Calculated properties

Compound	Space group	System	Method	Remark	Result
amorphous indium gallium oxide with an atomic In:Ga ratio of 1:1	-	O atom (neighbours Ga at 1.94 Å (which has 5 O), In at 2.10 Å (4 O), In at 2.24 Å (6 O), In at 2.27 Å (6 O); 3.38 Å from the defect) at an O vacancy (charge +1; the missing O was bonded to 1 In and 2 Ga; nearest metals Ga at 1.7 Å, In at 1.9 Å, Ga at 2.5 Å, Ga at 3.3 Å and In at 3.4 Å)	DFT-r2SCAN	not checked against measurements; a learned potential made the glass; this form is never the stable one in HSE06	¹⁷O Fermi contact term -22.2 MHz; principal ¹⁷O hyperfine coupling constant of smallest magnitude -12.8 MHz; ¹⁷O hyperfine principal value (intermediate in magnitude) -12.9 MHz; ¹⁷O HFC tensor principal value of greatest magnitude -40.8 MHz
Ca-Ge co-doped wurtzite AlN with 25% Ca and 25% Ge on the cation sites	-	stress-free, Al₂₄Ca₁₂Ge₁₂N₄₈ SQS supercell, one configuration	r2SCAN+rVV10	-	average Born effective charge of Al perpendicular to the c axis 2.62 e; average Born effective charge of Al along the c axis 2.72 e; average Born effective charge of Ca perpendicular to the c axis 2.17 e; average Born effective charge of Ca along the c axis 2.25 e; average Born effective charge of Ge perpendicular to the c axis 3.11 e; average Born effective charge of Ge along the c axis 3.13 e
(2×2)-O/Ru(0001) (0.25 ML, hcp hollow)	-	S atom (bonded to H and C, and to Ru of the surface; donating an H bond to O) of intact adsorbed PhSH, areal coverage of 0.99 per square nanometer	RPBE ΔSCF on r2SCAN+rVV10 geometries	not checked against measurements; at best metastable, as a reacted form is lower	core-level S 2p3/2 binding-energy shift (relative to S bonded to H and C in gaseous PhSH, after adding the adsorbate-free surface's work function) -0.78 eV
clean C54-TiSi₂(001)	-	reaction EtOH → C2H5O* + H* (by C-H scission, with further changes of bonds; EtOH = ethanol), supercell area of 1.57 nm²	RPBE//r2SCAN+rVV10	r2SCAN+rVV10 missed its lab check on barriers; the slab has a lower form	activation barrier from the adsorbed state 1.48 eV; transition-state energy relative to the separated reactants 0.98 eV
Al₂Au₂Sr	P4/nmm, no. 129	r2SCAN-relaxed structure	DFT-HSE06	-	⟨vF⟩ 7.93 ×10⁵ m/s
6-atom Cu cluster on β-Si₃N₄(101̄0) with 4.5 NH₂ and 4.5 NH per nm²	-	putative global minimum, unreacted with the surface	rev-vdW-DF2	the same calculation in r2SCAN+rVV10 missed its lab check	formation energy per atom with respect to bulk metal 1.25 eV; cohesive energy per atom of the adsorbed cluster, including its bonding to the surface, vs. free atoms (positive = bound) 2.35 eV; energy required to break up into separate 4- and 2-atom clusters on the surface 1.12 eV; energy required to break up into separate 3- and 3-atom clusters on the surface 1.91 eV
dissociation of adsorbed CH₂N into adsorbed HCN and H on Ni/Si-terminated NiSi(010) (b < a < c setting)	-	-	r2SCAN+rVV10//rev-vdW-DF2	the same calculation in rev-vdW-DF2 missed its lab check	forward barrier Ea,fwd, referenced to the adsorbed reactant 1.07 eV
a-In–Ga–Zn–O with cation ratio In:Ga:Zn = 4:1:1	-	O atom (neighbours Ga at 1.94 Å (which has 4 O), Ga at 1.98 Å (3 O), In at 2.23 Å (6 O), In at 2.41 Å (5 O); 1.71 Å from the defect) at an O vacancy (charge 0; the missing O was bonded to 1 In and 2 Ga; nearest metals Ga at 1.4 Å, In at 1.9 Å, Ga at 2.0 Å, In at 3.5 Å and In at 3.6 Å)	r2SCAN with a full core hole	such values missed their lab check; a learned potential made the glass	shift in the O K-edge absorption threshold with respect to the same atom without the defect 0.18 eV; O K-edge absorption centroid shift relative to the same atom without the defect -0.27 eV
monoclinic ZrO2(010) between TiN(001) electrodes with 5.5 more O per nm²	-	Ti atom (bonded to 5 N at 1.96 to 2.16 Å and 1 O at 2.16 Å; bonded to the added O; 2.2 Å into the electrode from the electrode's outer plane) at O on N's site (4.3 Å into the electrode from the electrode's outer plane) in a stack	PBEsol ΔSCF on r2SCAN geometries	atoms' shifts narrowly missed their lab check; one small model of the interface	XPS binding energy of Ti 2p3/2 with respect to the Fermi level, calibrated to a single experimental line 455.73 eV; Ti 2p core-level shift (CLS) referenced to the mean binding energy within the electrode in the absence of the defect 0.24 eV; initial-state part of ΔEB(Ti 2p) w.r.t. the mean EB of interior electrode sites with the defect absent 0.32 eV; Ti 2p BE shift due to core-hole screening, relative to the mean line inside the electrode with the defect absent -0.08 eV
bare CoSi2(111), ending in a Si-Co-Si trilayer	-	N atom (in C6H18N3Si; bonded to 2 C and Si) of reacted SiH(NMe2)3 (split into C6H18N3Si (on Co and Si) and H (on Co)), coverage 0.91 per nm²	r2SCAN on r2SCAN+rVV10 geometries	other products may be lower	Bader charge on N in the ground state -1.55 e
InAl7N8	Cm	Ag on In's site, an ordered alloy	r2SCAN with HSE06 band edges + a polaron self-interaction correction	such peaks were too low in GaN	free-to-bound emission peak (radiative electron capture, initial q = -1) 1.20 eV
SnF + H channel of gas-phase SnHF dissociation	-	-	ωB97M-V//ωB97X-D3(BJ)	not checked against measurements	bond dissociation energy (BDE) at 0 K 2.54 eV
Mg/Ti co-doped rocksalt GaN with 8.33% Mg and 8.33% Ti on the cation sites	-	stress-free, Ga₄₀Mg₄Ti₄N₄₈ SQS supercell, one configuration	DFT (LDA)	the same calculation in r2SCAN+rVV10 missed its lab check	relative energy with respect to the wurtzite phase 619.8 meV per formula unit
GaN(0001) with three NH₂ and one NH₃ per four surface Ga atoms (one adsorbate on each)	-	band of the symmetric N-H stretch of weakly hydrogen-bonded NH2 bonded to Ga (6 modes per cell), simulation cell of 1.0 nm²	rev-vdW-DF2	not checked against measurements; the slab has an unscreened polarization field	IR band intensity per simulation cell (electric field along the surface normal) 0.5 km/mol
SiC (polytype 3C, space group F-43m, dopant P, Si-site dopant occupancy 6.25%, concentration 3.0×10²¹ cm⁻³)	-	periodic neutral impurities, r2SCAN lattice of the undoped host, spin-orbit coupling neglected	TASK on r2SCAN geometries	not checked against measurements	valence-band shift ΔEv relative to the undoped crystal, aligned at the host cores -0.103 eV; Bloch character retained by the valence band edge 98 %; atom-projected weight of P at the valence band edge EV 1.8 %; host-core-aligned shift of the conduction band minimum (CBM) with doping -0.165 eV; spectral weight retained by the conduction band edge 99 %; P-projected weight of the conduction-band edge 8.1 %
the reactant complex of the gas-phase abstraction Ni(dmap)2 + H → Ni(CH3N(CH2)CH2CH(CH3)O)(dmap) + H2	-	doublet; dmap: 1-dimethylamino-2-propoxide	ωB97X-D3(BJ)	-	ΔS with respect to the free reactants at 298 K and 1 bar -88.0 J/(mol K); d(Ni–H) of the additional bond between the reactants 1.44 angstrom; MBO of the extra Ni–H bond between the two reactants 0.92; net charge of the first reactant fragment from Hirshfeld population analysis 0.03 e; Nα − Nβ on the first reactant fragment 0.98
sixth intermediate in the aqueous oxidation of the Si-Sn bond of SiF3-SnH3 (a cluster model of SiGeSn) by HO2⁻	-	3 further explicit waters, etchant at 1 mol/L, multistep oxidation; at this point: adduct	ωB97M-V/SMD//B3LYP-D4	-	Wiberg bond order (WBO) of the silicon–tin bond to the leaving group 0.75; IAO atomic charge at the Si centre 1.64 e; intrinsic atomic orbital (IAO) charge of the departing tin 0.27 e
Br-atom loss on electron ionization of gaseous SbOBr (products: SbO⁺ + Br + 2 e⁻)	-	-	CCSD(T)//ωB97X-D3(BJ)	not checked against measurements	reaction threshold energy from thermochemistry at 0 K 10.79 eV
Sc-doped rutile TiO₂ with 2 Sc replacing Ti and 2 interstitial H per 8 formula units	-	configuration: lowest energy found, geometry: stress-free, space group: P1, axes: ideal rutile with a ≤ b, single domain, 0 K, fixed strain	DFT-PBEsol	the same calculation in r2SCAN+rVV10 missed its lab check; undoped rutile TiO2 comes out much too soft	directionally averaged static relative permittivity εr 44.6; εs along a 43.0; static dielectric constant along b 43.4; εc(0) 47.3
V_O defect in amorphous In-Zn oxide, In/Zn = 1/2	-	structure 5, 156 atoms per cell	HISS + transition-state theory with r2SCAN prefactors	a learned potential made the glass; not checked against measurements	log10 of the defect diffusion coefficient in cm²/s for charge state +2 at 100 °C -18.8; log10 of the defect diffusion coefficient in cm²/s for charge state +2 at 200 °C -15.0; log10 of the defect diffusion coefficient in cm²/s for charge state +2 at 300 °C -12.5; log10 of the defect diffusion coefficient in cm²/s for charge state +2 at 400 °C -10.8
breakup of the gaseous Ni(CO)⁺ ion into a singly charged nickel cation and neutral CO	-	-	ωB97M-V//ωB97X-D3(BJ)	not checked against measurements; unsure, as CCSD(T) disagrees; the double hybrid and the other functionals disagree	dissociation energy D_0 1.68 eV
(0001) face of SiC (4H polytype) bearing one OH per uppermost Si atom	-	O atom (bonded to C and Hf; accepting an H bond from O; one of 4 alike) of intact adsorbed Hf(OMe)4, areal coverage of 1.02 per square nanometer	r2SCAN+rVV10	an idealized termination	bonded O–C distance 1.42 angstrom; bonded O–Hf distance 2.04 angstrom; H···A contact length of the accepted hydrogen bond (D = O) 1.56 angstrom; height above the topmost non-hydrogen atom of the adsorbate-free surface 1.9 angstrom
Ir(111) with adsorbed cyclo-CH(CH₃)CH₂CH₂CH₂CH₂	-	-	rev-vdW-DF2	-	longest C–C bond in the adsorbed species 1.54 angstrom; C-H bond length of the adsorbed species 1.16 angstrom
antipolar orthorhombic ZrO₂ (Pbca) with 6.25 cat.% La, 3.12 cat.% Si and charge-compensating oxygen vacancies (1.56% of O sites)	-	stress-free, Zr₂₉La₂SiO₆₃ SQS supercell, one configuration	r2SCAN+rVV10	-	effective coordination of La atoms 6.9; mean interatomic distance from La to its bonded neighbors 2.394 angstrom; effective coordination of Zr atoms 6.6; mean interatomic distance from Zr to its bonded neighbors 2.145 angstrom; effective coordination of Si atoms 4.0; mean interatomic distance from Si to its bonded neighbors 1.679 angstrom